transition-state theory on rev-vdW-DF2//r2SCAN+rVV10 gives 1,2,4-triazole adsorbed on clean W(110) (at a gas pressure of 10 Pa, in a 1.13 nm² simulation cell) (remark: this method missed its lab check on desorption) a log10 of the equilibrium site occupancy (fraction of sites) by the intact molecule at 250 °C, neglecting reactions of 0.0. transition-state theory on optB88-vdW//r2SCAN+rVV10 gives (dimethylamino)trimethylsilane adsorbed on pristine TiN(100) (at a gas pressure of 10 Pa, in a 1.16 nm² simulation cell) (remark: not checked against measurements) a log10 of the equilibrium site occupancy (fraction of sites) by the intact molecule at 250 °C, neglecting reactions of -4.9. transition-state theory on HSE06-D3(BJ)//r2SCAN+rVV10 predicts that MoCl5 adsorbed on methylated amorphous SiO2 with 2.8 Si-CH3/nm² and 1.4 OH/nm² (model of SiOCH) (at a gas pressure of 10 Pa, in a 1.45 nm² simulation cell) (remark: not checked against measurements; one patch of a glass that a learned potential made; the slab may have a lower form) has a log10 of the equilibrium site occupancy (fraction of sites) by the intact molecule at 250 °C, neglecting reactions of -6.0. transition-state theory on rev-vdW-DF2//r2SCAN+rVV10 gives bis(ethylcyclopentadienyl)ruthenium adsorbed on a full inhibitor layer of butanal (bound by butanal + H* → C4H9O*; 3.0 per nm²), less one molecule per cell, on hydroxylated monoclinic ZrO2(-111), with 4.5 bridging OH per nm² (1.33 nm² cell, gas at 10 Pa) (remark: not checked against measurements; with estimated vibrations) a log10 of the equilibrium site occupancy (fraction of sites) by the intact molecule at 250 °C, neglecting reactions of -6.1. transition-state theory on ωB97M-V//r2SCAN+rVV10 gives tetrakis(dimethylamido)hafnium adsorbed on a full inhibitor layer of ethanol (bound by EtOH + OH* → C2H5O* + H2O; 4.7 per nm²) on amorphous Ta2O5 with 4.7 OH per nm² (1.27 nm² cell, gas at 10 Pa) (remark: not checked against measurements; one patch of a glass that a learned potential made; the slab has a lower form; with estimated vibrations) a log10 of the equilibrium site occupancy (fraction of sites) by the intact molecule at 250 °C, neglecting reactions of -5.8. transition-state theory on rev-vdW-DF2//r2SCAN+rVV10 gives tricarbonyl(cycloheptatriene)molybdenum adsorbed on a full inhibitor layer of pyridine (bound by pyridine → C5H4N* + ½ H2; 4.6 per nm²) on clean Mo(110) (at a gas pressure of 10 Pa, in a 1.54 nm² simulation cell) (remark: not checked against measurements; with estimated vibrations) a log10 of the equilibrium site occupancy (fraction of sites) by the intact molecule at 250 °C, neglecting reactions of -9.7. transition-state theory on HSE06-D3(BJ)//r2SCAN+rVV10 gives tetrakis(dimethylamido)hafnium adsorbed on hydroxylated monoclinic HfO2(-111), with 2.3 terminal OH and 2.3 bridging OH per nm² (1.31 nm² cell, gas at 10 Pa) (remark: not checked against measurements) a log10 of the equilibrium site occupancy (fraction of sites) by the intact molecule at 250 °C, neglecting reactions of 0.0. transition-state theory on r2SCAN+rVV10 gives tetrakis(dimethylamido)titanium adsorbed on a full inhibitor layer of butanethiol (bound by BuSH → C4H9S* + ½ H2; 5.7 per nm²) on clean Ru(0001) (at a gas pressure of 10 Pa, in a 1.57 nm² simulation cell) (remark: not checked against measurements; with estimated vibrations) a log10 of the equilibrium site occupancy (fraction of sites) by the intact molecule at 250 °C, neglecting reactions of -9.8. transition-state theory on HSE06-D3(BJ)//r2SCAN+rVV10 gives hexamethyldisilazane adsorbed on amorphous Si3N4 with 4.3 NH2 and 4.3 NH per nm² (1.16 nm² cell, gas at 10 Pa) (remark: not checked against measurements; one patch of a glass that a learned potential made; the slab has a lower form) a log10 of the equilibrium site occupancy (fraction of sites) by the intact molecule at 250 °C, neglecting reactions of -5.6. transition-state theory on r2SCAN+rVV10 gives tetrakis(dimethylamido)hafnium adsorbed on a full inhibitor layer of 3-hexyne (bound by hexyne → C6H9* + ½ H2; 3.4 per nm²) on bare Co(0001) (1.47 nm² cell, gas at 10 Pa) (remark: not checked against measurements; with estimated vibrations) a log10 of the equilibrium site occupancy (fraction of sites) by the intact molecule at 250 °C, neglecting reactions of -8.8. transition-state theory on r2SCAN+rVV10 predicts that butanethiol adsorbed on disordered RuO2 layer on Ru(0001), with 3.8 OH per nm² (a model of ruthenium's native oxide) (1.57 nm² cell, gas at 10 Pa) (remark: not checked against measurements; one patch of a glass that a learned potential made) has a log10 of the equilibrium site occupancy (fraction of sites) by the intact molecule at 250 °C, neglecting reactions of 0.0. transition-state theory on r2SCAN+rVV10 predicts that (dimethylamino)trimethylsilane adsorbed on Cu2O(100) with 5.6 bridging OH per nm² (a model of copper's native oxide) (1.43 nm² cell, gas at 10 Pa) (remark: not checked against measurements) has a log10 of the equilibrium site occupancy (fraction of sites) by the intact molecule at 250 °C, neglecting reactions of -4.9. transition-state theory on r2SCAN+rVV10 gives HfCl4 adsorbed on hydrogen-passivated Si0.5Ge0.5(100)-(2×1) surface with a single H on every dimer atom (at a gas pressure of 10 Pa, in a 1.22 nm² simulation cell) (remark: not checked against measurements; one random arrangement of the alloy) a log10 of the equilibrium site occupancy (fraction of sites) by the intact molecule at 250 °C, neglecting reactions of -8.3. transition-state theory on rev-vdW-DF2//r2SCAN+rVV10 gives GeCl4 adsorbed on Si(100)-(2×1):Cl with one Cl per dimer atom (at a gas pressure of 10 Pa, in a 1.18 nm² simulation cell) (remark: not checked against measurements) a log10 of the equilibrium site occupancy (fraction of sites) by the intact molecule at 250 °C, neglecting reactions of -10.1. transition-state theory on HSE06-D3(BJ)//r2SCAN+rVV10 gives tetrakis(tert-butoxo)hafnium adsorbed on amorphous Al2O3 film surface with an areal OH density of 7.2/nm² (at a gas pressure of 10 Pa, in a 2.22 nm² simulation cell) (remark: not checked against measurements; includes a surface proton's move; one patch of a glass that a learned potential made; the slab has a lower form) a log10 of the equilibrium site occupancy (fraction of sites) by the intact molecule at 250 °C, neglecting reactions of -1.4. transition-state theory on r2SCAN+rVV10 predicts that HfCl4 adsorbed on a full inhibitor layer of trimethoxy(propyl)silane (bound by Si(nPr)(OMe)3 → SiC6H15O3* + ½ H2; 1.8 per nm²), less one molecule per cell, on clean Pt(111) (at a gas pressure of 10 Pa, in a 1.67 nm² simulation cell) (remark: not checked against measurements; with estimated vibrations) has a log10 of the equilibrium site occupancy (fraction of sites) by the intact molecule at 250 °C, neglecting reactions of 0.0.